r2SCAN meta-GGA predicts that an In atom (bonded to 6 O; 3.11 Å from the defect) at an O vacancy holding two H (charge 0; as two H on metals; the missing O was bonded to 2 In and 1 Ga; nearest metals Ga at 1.9 Å, In at 2.0 Å, In at 2.5 Å, Zn at 3.1 Å and Ga at 3.4 Å) in amorphous InGaZnO4 generated with a cooling rate of 3 K/ps (remark: not checked against measurements; a learned potential made the glass; with the core hole its sign may differ) has an initial-state In 1s binding-energy shift (relative to its element's mean in the defect-free film) of -0.25 eV and an initial-state In 1s binding-energy shift (relative to the same atom without the defect) of -0.08 eV.
r2SCAN meta-GGA gives an In atom (bonded to 6 O; 3.58 Å from the defect) at interstitial H (charge +1; as a hydroxyl; nearest metals In at 2.7 Å, In at 2.8 Å, In at 2.8 Å, In at 3.0 Å and In at 3.0 Å) in amorphous In-Ga-O with In:Ga = 3:1 (remark: not checked against measurements; a learned potential made the glass; includes a lasting rearrangement of the glass; without the cell's charged background, about 0.2 eV higher per unit of positive charge; with the core hole its sign may differ) an initial-state In 1s binding-energy shift (relative to its element's mean in the defect-free film) of -0.03 eV and an initial-state In 1s binding-energy shift (relative to the same atom without the defect) of 0.35 eV.
r2SCAN meta-GGA gives an In atom (with a share of the trapped electrons; neighbours O at 2.12, 2.19, 2.26 and 2.32 Å; nearest metal Ga at 2.67 Å; 1.79 Å from the defect) at an O vacancy (charge 0; the missing O was bonded to 3 In and 1 Ga; nearest metals In at 1.8 Å, Ga at 1.9 Å, In at 2.6 Å, In at 3.4 Å and In at 3.6 Å) in In-Ga-Zn oxide (amorphous, 2:1:1 metal atomic ratio) (remark: not checked against measurements; a learned potential made the glass; with the core hole its sign may differ) an initial-state In 1s binding-energy shift (relative to its element's mean in the defect-free film) of 0.17 eV and an initial-state In 1s binding-energy shift (relative to the same atom without the defect) of 0.03 eV.
r2SCAN meta-GGA gives an In atom (with a share of the trapped electrons; neighbours O at 2.08, 2.17, 2.22 and 2.25 Å; nearest metal In at 3.04 Å; 1.56 Å from the defect) at an O vacancy (charge 0; the missing O was bonded to 4 In; nearest metals In at 1.6 Å, In at 1.8 Å, In at 2.4 Å, In at 2.5 Å and In at 3.7 Å) in amorphous-phase In2O3 (remark: not checked against measurements; a learned potential made the glass; with the core hole its sign may differ) an initial-state In 1s binding-energy shift (relative to its element's mean in the defect-free film) of 0.19 eV and an initial-state In 1s binding-energy shift (relative to the same atom without the defect) of 0.56 eV.